First-principles data

cubic PbCsBr3 (under uniaxial strain of +1% in the [110] direction) was studied in HSE06@PBE, where its theoretical band-gap energy equals 1.97 eV. Ba2ZrPbO6 (P4/mmm) (+3% biaxial strain in the (001) plane) was studied in PBE, where its strain component in the direction normal to (001) equals -1.545 %. Within GFN1-xTB (tight binding), Mo3WS6Se2 (Pmm2, No. 25) (remark: doubtful: it relaxed to a cell whose proportions differ from the given one's by over 8%) is found to have a theoretical lowest direct band-gap energy E_dir of 1.330 eV. Within PET-OMat-S (machine-learned potential), NiZnO2 (Cm) (remark: not the ground state) is found to have a bulk modulus B of 126 GPa. Within SevenNet-l3i5 (machine-learned potential), Cr2CN (P4/mmm, No. 123) (remark: not the ground state) is found to have a Hill shear modulus of 59.73 GPa, a Hill Young's modulus EH of 167.4 GPa, a C11 of 366.8 GPa, a C12 of 284.7 GPa, a C13 of 196.0 GPa and a C33 of 451.4 GPa. Within PBE, PbAu2P2 (Cmcm, No. 63) (+1.5% (010) biaxial strain) is found to have a maximum distance from P to its first-shell neighbors of 2.378 Å and a strain component in the direction normal to (010) of -0.725 %. FeCdBaH6 (F-43m, No. 216) was studied in PBE, where its cell volume per atom equals 11.2 Å³/atom. Au2PbHfO4 (P-3m1) was studied in MACE-MPA-0 (machine-learned potential), where its C11 equals 149.6 GPa, its C12 equals 74.92 GPa, its C13 equals 99.42 GPa, its C33 equals 161.3 GPa and its C44 equals -16.60 GPa. A 2D slab of NbSe2 was studied in r2SCAN, where its DOS within ~0.2 eV of EF equals 0.932 states/eV per atom. W2Si (Ibam, No. 72) was studied in r2SCAN, where its cell volume per atom equals 14.4 Å³/atom. Within PET-OMAD-S (machine-learned potential), SnCs2I6 double perovskite (under uniaxial strain of -2% in the [001] direction) is found to have a strain energy of 0.589 meV/atom and an applied uniaxial stress (σ > 0 for tension) of -0.210 GPa. Within MS2, rocksalt SnTe is found to have a theoretical band-gap energy of 0.00 eV. When SnTe (Fm-3m) is measured, the band gap is 0.18 eV (NaCl type, 300 K). Sc2LuAlO6 (R3) was studied in HSE03, where its theoretical lowest direct band-gap energy E_dir equals 6.100 eV. layered alpha-AlLiO2 (+1.2% (0001) biaxial strain) was studied in PBEsol, where its lowest zone-centre optic mode frequency (negative when imaginary) equals 246.1 1/cm, its ε∞ (isotropic average) equals 3.133 and its long-wavelength index of refraction (isotropic average) equals 1.770. Experiment gives unstrained AlLiO2 (phase not stated) a refractive index of 1.606 (at 589 nm, along c). Within rev-vdW-DF2, CuGeSb2S5 (P3m1) (+0.5% biaxial strain in the (0001) plane) is found to have a DOS within ~0.2 eV of EF of 0.472 states/eV per atom, a strain energy of 0.321 meV/atom and a direction-averaged in-plane stress σip (positive for tension) of 0.525 GPa. C5SnN8 (I-4, No. 82) (under 6 GPa) was studied in MACE-MPA-0 (machine-learned potential), where its cell volume per atom equals 9.2 Å³/atom. Bi2SbSe3 (P3m1) was studied in PBE (remark: doubtful: it includes the strain energy of another functional's geometry), where its E_f equals -0.27 eV atom⁻¹. Within PBE+U, Ni3FeK4F12 (Cmmm, No. 65) is found to have a cell volume per atom of 13.8 Å³/atom. Within PBE, WGeSiO6 (P2, No. 3) (+1% (001) biaxial strain) is found to have a strain energy of 1.114 meV/atom and a direction-averaged in-plane stress σip (positive for tension) of 1.287 GPa. SnGeSi (Pmm2) (-1.5% uniaxial strain along [001]) was studied in RPBE, where its theoretical band-gap energy equals 0.00 eV. Al9CdCoMo (P-6m2, No. 187) was studied in PBE (remark: doubtful), where its theoretical band-gap energy equals 0.00 eV. Within BLYP, SrTiZn6Ge3 (P-6) is found to have an E_f of -0.20 eV atom⁻¹. Within PBE, Sn2NiCu3Ag2 (R3m, No. 160) (under 1.5 GPa) is found to have a theoretical band-gap energy of 0.00 eV. Within PBE+D2, Fe3Ni5 (Pmm2) is found to have a magnetic moment of 1.40 μ_B/atom.